First-principles data

When hexagonal BiTaC2 (bismuth tantalum carbide) (P63mc) (at the lattice parameters of BiVC2) is calculated with PBE, the hole eff. mass (directional harmonic avg.) is 0.353 mₑ.

We ran RPBE on Bi2Te3 (Pnma) and found that its hole eff. mass (directional harmonic avg.) is 0.282 mₑ. Experiment gives Bi2Te3 (R-3m) a hole mass of 0.2 m_e (300 K).

When monoclinic ZnSiO3 (Cm) is calculated with PBE+D3 (remark: doubtful), the hole eff. mass (directional harmonic avg.) is 1.430 mₑ.

When trigonal HfSi3C4 (P3m1) (at 20 GPa) is calculated with PBE, the hole eff. mass (directional harmonic avg.) is 2.457 mₑ.

We ran r2SCAN on rhombohedral Zn2GaAl3O8 (zinc gallium aluminum oxide) (R-3m) (remark: doubtful) and found that its hole eff. mass (directional harmonic avg.) is 0.887 mₑ.

When rhombohedral KYF4 (potassium yttrium fluoride) (R-3m) is calculated with optB86b-vdW (remark: doubtful), the hole eff. mass (directional harmonic avg.) is 4.342 mₑ.

We ran PBE on cubic Ba2PbTiO6 (barium lead titanium oxide) (Fm-3m) (remark: doubtful) and found that its hole eff. mass (directional harmonic avg.) is 1.227 mₑ.

When orthorhombic GeSi3O8 (Pmmm) is calculated with PBEsol, the hole eff. mass (directional harmonic avg.) is 1.248 mₑ.

We ran GLLB-SC on rhombohedral MgBa2B6O12 (R-3) (at 4.5 GPa) and found that its hole eff. mass (directional harmonic avg.) is 2.923 mₑ.

When a two-dimensional crystal of WTe2 (tungsten telluride) (+1.5% equibiaxial in-plane strain) is calculated with LDA, the hole eff. mass (directional harmonic avg.) is 0.394 mₑ.

When TaVO5 (Pnma) (-3.6% biaxial strain in the (001) plane) is calculated with r2SCAN (remark: doubtful), the hole eff. mass (directional harmonic avg.) is 1.864 mₑ and the E(ε) − E(0) is 24.01 meV atom⁻¹.

When monoclinic MoSeS (C2/m) (under biaxial strain of +2% in the (100) plane, other dimensions fixed) is calculated with LDA, the hole eff. mass (directional harmonic avg.) is 0.722 mₑ, the E(ε) − E(0) is 11.98 meV atom⁻¹ and the half-trace of the in-plane stress tensor (compression negative) is 5.022 GPa.